Calculations on FeHf2 (#227) with DFT (r2SCAN) yield a Hf–Fe nearest-neighbor distance of 2.65 angstrom. With DFT (r2SCAN), we obtain for PbAuLa (#194) a bare conduction-electron plasma energy Ep of 2.00 eV, a lowest principal unscreened plasma frequency of 1.19 eV, a ħω of the lowest plasmon of 10.97 eV, a negative of the ratio of the real to the imaginary part of the permittivity at 633 nm of 0.00, a total solar absorptance of an opaque surface of 45 % and a visible transmittance T_vis at a film thickness of 10 nm of 27 %. With r²SCAN+rVV10, we obtain for C2H3CuN4 (#14) a ΔE_hull of 148 meV atom⁻¹, a cohesive energy of the solid of 4.60 eV per atom and a D_calc of 2.64 g/cm^3. Calculations on K2RbAsCl6 (#146) with r²SCAN+rVV10 yield a number of 4p electrons per arsenic atom in filled states of 2.2, a number of 3p electrons per chlorine atom in filled states of 5.6 and a VBM-referenced center of mass of the occupied Cl 3p partial DOS of -1.70 eV.